{"compound": "the gas-phase dissociative electron attachment e⁻ + OiPr → Me2CO + H⁻", "system": "parent molecule: isopropoxyl radical", "method": "r2SCAN-D4//ωB97X-D3(BJ)", "remark": "not checked against measurements", "minimum energy thermochemically required for the reaction at 0 K [eV]": -0.10}
{"compound": "the gas-phase dissociative ionization e⁻ + CFBr2I → CFBrI + Br⁺ + 2 e⁻", "method": "PBE0-D3(BJ)//ωB97X-D3(BJ)", "minimum energy thermochemically required for the reaction at 0 K [eV]": 14.15}
{"compound": "DEA reaction of an isolated Ru(N2) molecule yielding Ru⁻ and neutral N2", "method": "B2GP-PLYP-D3(BJ)//ωB97X-D3(BJ)", "remark": "not checked against measurements; an atom's spin-orbit lowering may be too small", "minimum energy thermochemically required for the reaction at 0 K [eV]": -0.14}
{"compound": "gas-phase dissociative ionization e⁻ + HfF4(NHMe2) → HfF3(NHMe2)⁺ + F + 2 e⁻", "method": "ωB97M-V//ωB97X-D3(BJ)", "remark": "not checked against measurements", "minimum energy thermochemically required for the reaction at 0 K [eV]": 12.52}
{"compound": "dissociative electron attachment to gas-phase SbO2F yielding SbOF⁻ + O", "method": "r2SCAN-D4//ωB97X-D3(BJ)", "remark": "not checked against measurements", "minimum energy thermochemically required for the reaction at 0 K [eV]": 0.53}
{"compound": "reaction IrCl(PF3)(g) + e⁻ → Ir(PF3)⁺(g) + Cl⁻(g) + e⁻", "method": "r2SCAN-D4//ωB97X-D3(BJ)", "remark": "not checked against measurements", "minimum energy thermochemically required for the reaction at 0 K [eV]": 8.23}
{"compound": "gas-phase dissociative electron attachment e⁻ + ZnEt(OSiMe3) → Zn(OSiMe3)⁻ + C2H5", "method": "ωB97M-V//ωB97X-D3(BJ)", "remark": "not checked against measurements", "minimum energy thermochemically required for the reaction at 0 K [eV]": 1.05}
{"compound": "dissociative electron attachment to gas-phase NbO2F yielding NbO2⁻ + F", "method": "B2GP-PLYP-D3(BJ)//ωB97X-D3(BJ)", "remark": "not checked against measurements", "minimum energy thermochemically required for the reaction at 0 K [eV]": 4.43}
{"compound": "formation of the Ir(NH2)2⁺/NH2⁻ ion pair in electron collisions with free Ir(NH2)3 molecules", "method": "PBE0-D3(BJ)//ωB97X-D3(BJ)", "remark": "not checked against measurements; a ground state's spin is unsure", "minimum energy thermochemically required for the reaction at 0 K [eV]": 10.79}
{"compound": "electron-induced loss of a singly charged fluorine cation from gas-phase TaH2F3 leaving neutral TaH2F2 and 2 free electrons", "method": "r2SCAN-D4//ωB97X-D3(BJ)", "remark": "not checked against measurements", "minimum energy thermochemically required for the reaction at 0 K [eV]": 23.46}
{"compound": "gas-phase dissociative ionization e⁻ + ScH(OMe)2 → Sc(OMe)2⁺ + H + 2 e⁻", "method": "ωB97M-V//ωB97X-D3(BJ)", "remark": "not checked against measurements", "minimum energy thermochemically required for the reaction at 0 K [eV]": 8.80}
{"compound": "the gas-phase ion-pair formation e⁻ + LaF3 → LaF2⁺ + F⁻ + e⁻", "method": "r2SCAN-D4//ωB97X-D3(BJ)", "remark": "not checked against measurements", "minimum energy thermochemically required for the reaction at 0 K [eV]": 8.97}
{"compound": "gas-phase ion-pair formation e⁻ + NbMe3 → NbMe2⁺ + CH3⁻ + e⁻", "method": "CCSD(T)//ωB97X-D3(BJ)", "remark": "not checked against measurements", "minimum energy thermochemically required for the reaction at 0 K [eV]": 9.44}
{"compound": "the gas-phase dissociative electron attachment e⁻ + SnCl3(OSiH3) → SnCl2(OSiH3)⁻ + Cl", "method": "PBE0-D3(BJ)//ωB97X-D3(BJ)", "remark": "not checked against measurements", "minimum energy thermochemically required for the reaction at 0 K [eV]": -0.43}
{"compound": "gas-phase dissociative ionization e⁻ + FeCp(SiH3)(CO)2 → FeCp(SiH3)(CO)⁺ (rearranged) + CO + 2 e⁻", "method": "r2SCAN-D4//ωB97X-D3(BJ)", "remark": "not checked against measurements; the double hybrid and the other functionals disagree; a ground state's spin is unsure", "minimum energy thermochemically required for the reaction at 0 K [eV]": 9.13}
{"compound": "the gas-phase dissociative electron attachment e⁻ + Zn(O2CH) → Zn + O2CH⁻", "method": "ωB97M-V//ωB97X-D3(BJ)", "remark": "not checked against measurements", "minimum energy thermochemically required for the reaction at 0 K [eV]": -1.33}
{"compound": "the gas-phase dissociative ionization e⁻ + RhCl(CO) → RhCl⁺ + CO + 2 e⁻", "method": "ωB97M-V//ωB97X-D3(BJ)", "remark": "not checked against measurements; a ground state's spin is unsure", "minimum energy thermochemically required for the reaction at 0 K [eV]": 10.72}
{"compound": "the gas-phase ion-pair formation e⁻ + In(NHMe)3 → In(NHMe)2⁻ + NHMe⁺ (rearranged) + e⁻", "method": "B2GP-PLYP-D3(BJ)//ωB97X-D3(BJ)", "remark": "not checked against measurements", "minimum energy thermochemically required for the reaction at 0 K [eV]": 6.73}
{"compound": "the gas-phase dissociative ionization e⁻ + Ir(CO)3(NO) → Ir(CO)2(NO) + CO⁺ + 2 e⁻", "method": "PBE0-D3(BJ)//ωB97X-D3(BJ)", "remark": "not checked against measurements", "minimum energy thermochemically required for the reaction at 0 K [eV]": 15.46}
{"compound": "the gas-phase dissociative ionization e⁻ + IrH2F → IrH2 + F⁺ + 2 e⁻", "method": "r2SCAN-D4//ωB97X-D3(BJ)", "remark": "not checked against measurements", "minimum energy thermochemically required for the reaction at 0 K [eV]": 21.70}
{"compound": "gas-phase dissociative electron attachment e⁻ + Ru(EtCp)Me(CO)2 → Ru(EtCp)Me(CO)⁻ + CO", "method": "PBE0-D3(BJ)//ωB97X-D3(BJ)", "remark": "not checked against measurements", "minimum energy thermochemically required for the reaction at 0 K [eV]": 0.94}
{"compound": "the gas-phase dissociative ionization e⁻ + SiMe2(OSiMe3)2 → (CH3)3SiOSi(CH3)OSi(CH3)3⁺ + CH3 + 2 e⁻", "system": "parent molecule: octamethyltrisiloxane", "method": "r2SCAN-D4//ωB97X-D3(BJ)", "remark": "not checked against measurements", "minimum energy thermochemically required for the reaction at 0 K [eV]": 9.35}
{"compound": "gas-phase ion-pair formation e⁻ + SnMe → Sn⁺ + CH3⁻ + e⁻", "method": "r2SCAN-D4//ωB97X-D3(BJ)", "remark": "not checked against measurements", "minimum energy thermochemically required for the reaction at 0 K [eV]": 9.49}
{"compound": "gas-phase ion-pair formation e⁻ + WOCl4(NCMe) → WOCl3(NCMe)⁺ + Cl⁻ + e⁻", "system": "NCMe: acetonitrile", "method": "PBE0-D3(BJ)//ωB97X-D3(BJ)", "remark": "not checked against measurements", "minimum energy thermochemically required for the reaction at 0 K [eV]": 6.45}
{"compound": "ion-pair production in the gas phase (e + Ir(C2H4)(CO) → C2H4⁺ + Ir(CO)⁻ + e)", "method": "CCSD(T)//ωB97X-D3(BJ)", "remark": "not checked against measurements; includes a large, rough spin-orbit shift", "minimum energy thermochemically required for the reaction at 0 K [eV]": 10.62}
{"compound": "DEA reaction of an isolated Ir(OH) molecule yielding Ir⁻ and neutral OH", "method": "B2GP-PLYP-D3(BJ)//ωB97X-D3(BJ)", "remark": "not checked against measurements", "minimum energy thermochemically required for the reaction at 0 K [eV]": 1.81}
{"compound": "gas-phase dissociative ionization e⁻ + RhCp(cod) → RhCp⁺ + cod + 2 e⁻", "system": "cod: 1,5-cyclooctadiene", "method": "ωB97M-V//ωB97X-D3(BJ)", "remark": "not checked against measurements", "minimum energy thermochemically required for the reaction at 0 K [eV]": 9.94}
{"compound": "the gas-phase dissociative ionization e⁻ + Si(OH)3(OEt) → Si(OH)3⁺ + OEt + 2 e⁻", "method": "CCSD(T)//ωB97X-D3(BJ)", "remark": "not checked against measurements; a structure keeps a stray imaginary mode", "minimum energy thermochemically required for the reaction at 0 K [eV]": 12.10}
{"compound": "dissociative electron capture by gaseous PF3 to give PF2 + F⁻", "method": "CCSD(T)//ωB97X-D3(BJ)", "remark": "not checked against measurements", "minimum energy thermochemically required for the reaction at 0 K [eV]": 2.30}
{"compound": "gas-phase ion-pair formation e⁻ + BH2(vinyl) → BH(vinyl)⁺ + H⁻ + e⁻", "method": "B2GP-PLYP-D3(BJ)//ωB97X-D3(BJ)", "remark": "not checked against measurements", "minimum energy thermochemically required for the reaction at 0 K [eV]": 10.73}
{"compound": "gas-phase reaction e + HI → I⁺ + H + 2e", "method": "CCSD(T)//ωB97X-D3(BJ)", "remark": "not checked against measurements", "minimum energy thermochemically required for the reaction at 0 K [eV]": 13.22}
{"compound": "gas-phase dissociative electron attachment e⁻ + GaH2(NEtMe) → GaH(NEtMe) + H⁻", "method": "r2SCAN-D4//ωB97X-D3(BJ)", "remark": "not checked against measurements", "minimum energy thermochemically required for the reaction at 0 K [eV]": 2.67}